Within rev-vdW-DF2, subsurface interstitial F under the Mo(100) surface (the most weakly bound atom of an adsorbed layer of 10.1 F atoms/nm² (8 per cell), with the others left on the surface, most stable site 2.15 to 4.3 Å deep) is found to have a maximal host-lattice displacement u_max produced jointly by all F atoms in the cell of 0.58 angstrom and a F-induced host strain energy (supercell total for all F atoms) of 2.69 eV.
Within rev-vdW-DF2, interstitial N in the subsurface of Si-terminated NbSi2(10-12) (10 N* per cell, areal density 9.8 nm⁻², weakest-binding one moved to its minimum-energy site 2.15–4.3 Å under the surface, other N* staying adsorbed) (remark: the layer reconstructs the surface, and other reconstructions may be lower) is found to have a maximal host-lattice displacement u_max produced jointly by all N atoms in the cell of 1.14 angstrom and a N-induced host strain energy (supercell total for all N atoms) of 6.55 eV.
the transition-state structure for F diffusing into the W(110) slab (weakest-bound atom of a 10.5 atoms/nm² F adlayer (6 per supercell), between its preferred adsorption site and its preferred subsurface site in the top 2.15 Å, others still adsorbed) was studied in rev-vdW-DF2 (remark: the saddle leads to a state with another adatom moved), where its maximal host-lattice displacement u_max produced jointly by all F atoms in the cell equals 0.77 angstrom and its F-induced host strain energy (supercell total for all F atoms) equals 3.53 eV.
Within rev-vdW-DF2, atomic F on the Mo/Si-terminated tetragonal MoSi2(110) surface (F at 1.9 at./nm², strongest binding site) is found to have a greatest distance moved by a host atom of 0.18 angstrom and a host strain energy E_strain of 0.20 eV.
Within rev-vdW-DF2, the transition state for diffusion of N into the Si-terminated PtSi(011) surface (axes b < a < c, 1.3 N atoms/nm², between its most stable site on the surface and that up to 2.37 Å deep) (remark: the saddle leads to a state with a displaced host atom) is found to have a greatest distance moved by a host atom of 0.87 angstrom and a host strain energy E_strain of 1.81 eV.
the transition-state structure for P diffusing into NiSi(111) (Ni/Si termination) (axis setting b < a < c, 1.3 P atoms nm⁻², between the preferred surface site and the preferred site 0 to 2.15 Å below the surface) was studied in rev-vdW-DF2 (remark: the saddle leads to a state with a displaced host atom), where its greatest distance moved by a host atom equals 1.15 angstrom and its host strain energy E_strain equals 2.85 eV.
an interstitial P atom beneath the Pt(111) surface (2.1 P atoms/nm², lowest-energy site within 2.15 Å below the surface) was studied in rev-vdW-DF2, where its greatest distance moved by a host atom equals 0.65 angstrom and its host strain energy E_strain equals 2.19 eV.
the saddle point for H migration into the Si-terminated (021) surface of ZrSi2 (axes c < a < b, the most weakly bound atom of an adsorbed layer of 9.8 H atoms/nm² (6 per cell), with the others left on the surface, between its most stable site up to 2.58 Å deep and that 2.58 to 5.16 Å deep) was studied in rev-vdW-DF2, where its maximal host-lattice displacement u_max produced jointly by all H atoms in the cell equals 0.25 angstrom and its H-induced host strain energy (supercell total for all H atoms) equals 0.59 eV.